Within RPBE//rev-vdW-DF2, the reaction Ru(tmm)(CO)3(g) + 4 O3(g) → Ru(s) + 5 CO2(g) + 2 CO(g) + 3 H2O(g) (tmm: trimethylenemethane) (remark: this method missed its lab check, putting depositions too far uphill) is found to have a reaction energy from total electronic energies of -29.52 eV, a free energy change of the reaction at 200 °C, 1 bar of each gas of -32.70 eV, a free energy change of the reaction at 300 °C, 1 bar of each gas of -33.39 eV and a free energy change of the reaction at 400 °C, 1 bar of each gas of -34.06 eV. Within r2SCAN on HSE06 geometries, W on the Hf site next to a missing Zr atom in HZO (HfZrO$_{4}$) in Pc, No. 7 (polar orthorhombic phase, Hf and Zr in alternate (001) planes, charge -3, spin 1/2, about C1 symmetry, nucleus: O with 1 W at 2.09 Å, 2 Zr at 2.14 to 2.38 Å and 1 Hf at 2.23 Å, 2.09 Å from the atom with the most spin) (remark: in a test radical the isotropic part was over 25% off the all-electron value) is found to have an isotropic hyperfine parameter a for ¹⁷O of -4.57 MHz and a uniaxial hyperfine constant b of the oxygen-17 nucleus (A∥ = a + 2b) of -4.84 MHz. A C atom (bonded to 3 H and C) of intact adsorbed EtSH on bare Si(111), with adatoms and rest atoms (2×2) (coverage 0.65 per nm²) was studied in PBEsol ΔSCF on r2SCAN+rVV10 geometries (remark: not checked against measurements; the real surface's full reconstruction is left out; at best metastable, as a reacted form is lower), where its C 1s core-level shift vs. C bonded to 3 H and C in gaseous EtSH equals -0.48 eV. Within rev-vdW-DF2, Al(N(CH3)2)2(iPr-amd) adsorbed on Al/Cu-terminated η2-CuAl(001) (axes b < c < a) (iPr-amd: N,N'-diisopropylacetamidinate) is found to have a shortest Al–Cu bond length between adsorbate and surface of 2.63 Å, a d$_{min}$(Al_ads-Al_surf) of 3.03 Å, a shortest N–Al bond length between adsorbate and surface of 2.01 Å, an adsorbate Al–C bond length of 2.44 Å, a largest C-C bond length inside the adsorbate of 1.54 Å and a maximum Al-N bond length within the adsorbate of 2.09 Å. hydrogen interstitial near the heterointerface of an amorphous HfO$_{2}$ film on amorphous Al$_{2}$O$_{3}$ (1.0 Å into the amorphous Al2O3 from interface 1, bonded to 1 O at charge +1, bonded to 1 Al + 1 Hf at charge -1) was studied in DFT-HSE06 (remark: one site in one model; the H stays a proton, with its electrons on the stack's own atoms; this method missed its lab check), where its disproportionation energy U_eff for 2 D^q → D^(q+1) + D^(q−1), q = 0 equals -2.50 eV. the gas-phase dissociation SbH2(NHtBu)⁻ → SbH(NHtBu)⁻ + H was studied in ωB97M-V//ωB97X-D3(BJ) (remark: not checked against measurements; the ion is at best metastable), where its dissociation energy (T = 0 K) equals 1.21 eV. Within RPBE, a single Co adatom on Co(0001) with Cr in a quarter of its top layer (remark: the added element's arrangement is assumed) is found to have a d$_{min}$(adatom–Co) at the lowest-energy adsorption site of 2.29 Å, an adsorption height at the most stable site, measured from the clean surface's topmost atom of 1.54 Å, a Bader partial charge at the energetically preferred site of 0.01 e and an abs(m$_{s}$) of the adatom from Hirshfeld partitioning, lowest-energy adsorption site of 2.10 μB. Within rev-vdW-DF2, atomic H adsorbed on Si-terminated NiSi2(111) precovered with 5.2 H per nm² (1.15 nm² cell) is found to have a net QTAIM charge on the adsorbate of -0.60 e, a ΔΦ (after minus before adsorption) of 0.00 eV and an upper end of the adsorbate's harmonic vibrational spectrum of 2032 1/cm.